Simulation summary

Formula & Symmetry & System & Functional & Remark & Substitutional energy [eV] \\
\hline
CdZnSSe & P3m1 & Br substituting for Se, 1 in 9 & r2SCAN meta-GGA & - & 0.88 \\
ordered CdZnSi$_{0.5}$Ge$_{0.5}$S$_4$ & C2/m & Sb-for-Ge substitution, 1 in 4 & r2SCAN meta-GGA & doubtful: it includes the strain energy of another functional's geometry & 0.20 \\
ordered Sr$_{0.5}$Ca$_{0.5}$F$_2$ & P4/mmm & Y-for-Ca substitution, 1 in 4 & PET-OMat-S (machine-learned potential) & - & 1.73 \\
SnHfSi$_2$O$_8$ & I$\bar{4}$m2 & In-for-Si substitution (site 1 of 2), 1 in 6 & DFT (PBEsol) & - & 7.62 \\
ordered Ge$_{0.1}$Si$_{0.9}$ & R3m & Bi-for-Ge substitution, 1 in 4 & DFT (PBEsol) & - & 1.52 \\
rock-salt PbTe & - & Al-for-Pb substitution, 1 in 16 & DFT-LDA & doubtful & 0.71 \\
Pb$_3$La$_5$ & P6$_3$/mcm & Sb-for-Pb substitution, 1 in 12 & DFT (PBE) & - & -1.15 \\
Cd3Hg3STe5 & Cm & Bi substituting for Hg (site 1 of 3), 1 in 9 & SevenNet-l3i5 (machine-learned potential) & - & 0.18 \\